First-principles data

A primary Si recoil in Si (space group Fd-3m) (E_PKA = 14.3 eV, one run, T = 0 K, 144 atoms, CN = 4 (Si), initial velocity along [1 0.47 0.85], 16° off the PKA→bonded neighbor vector, impact parameter b = 0.7 Å to Si 2.3 Å ahead) was studied in PBEsol on r²SCAN geometries (remark: not checked against measurements), where its excess potential energy ΔE_pot over the pristine lattice at the trajectory's highest-energy snapshot equals 10.37 eV.